First-principles data

With DFT-r2SCAN, we obtain for GaAl3Se3S2 [Cm, monoclinic] (remark: doubtful: the cell and its end members may not have kept one structure) an energy of mixing from Al4Se3S2 and Ga4Se3S2 in the C2/m structure of -23.16 meV/atom.